Calculated properties

reaction Si2H6* → 2 SiH3* on Rh(111) precovered with 1.3 hfac per nm², 1.57 nm² cell, hfac: hexafluoroacetylacetonate by r²SCAN+rVV10//rev-vdW-DF2 (remark: the same calculation in rev-vdW-DF2 missed its lab check on clean surfaces' barriers; the path may rise further; only an estimate, as no saddle converged; the slab's lower magnetic state isn't used; further bonds break past the saddle) -> reverse reaction barrier with respect to separately adsorbed products 5.44 eV, Ea,app (from the gas-phase reactant) -0.21 eV
the reaction N2* → 2 N* on Ir(111) precovered with 7.8 NH per nm², 1.03 nm² cell by rev-vdW-DF2 (remark: this method missed its lab check on clean surfaces' barriers; the layer has a lower arrangement that the search missed; the layer rearranges into a higher form than its reference, and a lower one may exist) -> reverse reaction barrier with respect to separately adsorbed products 1.88 eV, Ea,app (from the gas-phase reactant) 3.07 eV, transition-state destabilisation relative to the clean surface, both energies referenced to the gas (positive = less stable) 1.25 eV
decomposition of surface-bound CH3CH2I to surface-bound CH3CHI and H on Mo(110) with 5.3 coadsorbed I atoms per nm², 1.12 nm² cell by optB88-vdW//rev-vdW-DF2 (remark: the same calculation in rev-vdW-DF2 missed its lab check on clean surfaces' barriers; the layer rearranges into a higher form than its reference, and a lower one may exist; the barrier may be too high, as the path starts above the reactants' lowest state) -> reverse reaction barrier with respect to separately adsorbed products 0.75 eV
SiH3SiH2SiH2–H bond-breaking step Si3H8* → SiH3SiH2SiH2* + H* on Si-terminated TaSi2(10-12) with 3.9 N(CH3)2 nm⁻² preadsorbed, 1.53 nm² cell by optB88-vdW//rev-vdW-DF2 (remark: the same calculation in rev-vdW-DF2 missed its lab check on clean surfaces' barriers; the surface itself rearranges; the layer rearranges into a higher form than its reference, and a lower one may exist; an adsorbed state may be short-lived) -> reverse reaction barrier with respect to separately adsorbed products 0.90 eV
the reaction H2* → 2 H* on Al-terminated RuAl(100) precovered with 5.6 I per nm², 1.07 nm² cell by RPBE//rev-vdW-DF2 -> reverse reaction barrier with respect to separately adsorbed products 1.22 eV, Ea,app (from the gas-phase reactant) 1.13 eV, transition-state destabilisation relative to the clean surface, both energies referenced to the gas (positive = less stable) 0.15 eV
cleavage of SiH2Cl2* into SiH2Cl* and Cl* on CoSi(100) with Co/Si termination and 1.9 preadsorbed EtCp per nm², 1.56 nm² cell by optB88-vdW//rev-vdW-DF2 (remark: the same calculation in rev-vdW-DF2 missed its lab check on clean surfaces' barriers; the barrier may be too high, as the path starts above the reactants' lowest state) -> reverse reaction barrier with respect to separately adsorbed products 0.70 eV, Ea,app (from the gas-phase reactant) -1.10 eV
reaction HN(CH3)2* → N(CH3)2* + H* on Al-terminated γ-TiAl(110) precovered with 8.8 C per nm², 1.37 nm² cell by RPBE//rev-vdW-DF2 (remark: the surface itself rearranges; the layer rearranges into a lower form than its reference; an adsorbed state may be short-lived; the layer has a lower arrangement that the search missed; counts from the reactant's rearranged layer; may include a further rebuilding of the surface; the layer is metastable) -> reverse reaction barrier with respect to separately adsorbed products 1.24 eV
splitting of surface-bound HCN into surface-bound CN and H on the Al/Ir-terminated (110) face of IrAl already carrying 15.6 adsorbed aluminum atoms per square nanometer, 1.02 nm² cell by RPBE//rev-vdW-DF2 (remark: the surface itself rearranges) -> reverse reaction barrier with respect to separately adsorbed products 1.55 eV
step SiHI2* → SiHI* + I* on Si-precovered CsCl-type RuSi(110) (Ru/Si termination, 14.4 Si nm⁻²), 0.97 nm² cell by optB88-vdW//rev-vdW-DF2 (remark: the same calculation in rev-vdW-DF2 missed its lab check on clean surfaces' barriers; the surface itself rearranges) -> reverse reaction barrier with respect to separately adsorbed products 0.65 eV
elementary step HF* → F* + H* on the Si-terminated Mo3Si(110) surface bearing 17.7 pre-adsorbed F per nm², 1.35 nm² cell by optB88-vdW//rev-vdW-DF2 (remark: the same calculation in rev-vdW-DF2 missed its lab check on clean surfaces' barriers; the surface itself rearranges; the layer rearranges into a higher form than its reference, and a lower one may exist; the barrier may be too high, as the path starts above the reactants' lowest state) -> reverse reaction barrier with respect to separately adsorbed products 1.81 eV
the reaction SiH3CH3* → SiH2CH3* + H* on Ni/Si-terminated NiSi(111) precovered with 2.6 PF3 per nm², 1.16 nm² cell by r²SCAN+rVV10//rev-vdW-DF2 (remark: the same calculation in rev-vdW-DF2 missed its lab check on clean surfaces' barriers; the layer rearranges into a higher form than its reference, and a lower one may exist) -> reverse reaction barrier with respect to separately adsorbed products 1.56 eV
SiH3Cl* dissociation into SiH3* and Cl* on the Si-terminated (112) surface of tetragonal WSi2 with 16.9 preadsorbed F atoms per nm², 1.24 nm² cell by r²SCAN+rVV10//rev-vdW-DF2 (remark: the same calculation in rev-vdW-DF2 missed its lab check on clean surfaces' barriers; the surface itself rearranges; the layer rearranges into a higher form than its reference, and a lower one may exist; the layer has a lower arrangement that the search missed; may include a further rebuilding of the surface) -> reverse reaction barrier with respect to separately adsorbed products 3.40 eV
reaction SiH4* + F* → SiH3* + HF* on Si-terminated tetragonal MoSi2(112) precovered with 16.9 F per nm², 1.24 nm² cell by optB88-vdW//rev-vdW-DF2 (remark: the same calculation in rev-vdW-DF2 missed its lab check on clean surfaces' barriers; the surface itself rearranges; the layer rearranges into a higher form than its reference, and a lower one may exist; the layer has a lower arrangement that the search missed; the layer rearranges into a lower form than its reference; may include a further rebuilding of the surface; the barrier may be too low, as DFT didn't follow the whole path) -> reverse reaction barrier with respect to separately adsorbed products 1.57 eV
SiH3Cl* scission to SiH3* + Cl* over Ni-terminated δ-phase Ni2Si (100) (lattice axes b < a < c) carrying 2.9 preadsorbed PF3 per nm², 1.05 nm² cell by optB88-vdW//rev-vdW-DF2 (remark: the same calculation in rev-vdW-DF2 missed its lab check on clean surfaces' barriers; the layer rearranges into a higher form than its reference, and a lower one may exist; the barrier may be too high, as the path starts above the reactants' lowest state) -> reverse reaction barrier with respect to separately adsorbed products 0.99 eV
CH3CH2OH(ads) → CH3CH2O(ads) + H(ads) on Ru(0001) with 1.3 nm⁻² of preadsorbed 1,5-cyclooctadiene, 1.59 nm² cell, cod: 1,5-cyclooctadiene by RPBE//rev-vdW-DF2 -> reverse reaction barrier with respect to separately adsorbed products 1.24 eV
elementary step Ni(CO)4* → Ni(CO)3* + CO* over the Al/Ni termination of NiAl(110) after deposition of 12.8 Al atoms per nm², 0.94 nm² cell by r²SCAN+rVV10//rev-vdW-DF2 (remark: the same calculation in rev-vdW-DF2 missed its lab check on clean surfaces' barriers; the surface itself rearranges; the saddle has no imaginary mode on a rigid slab) -> reverse reaction barrier with respect to separately adsorbed products 0.94 eV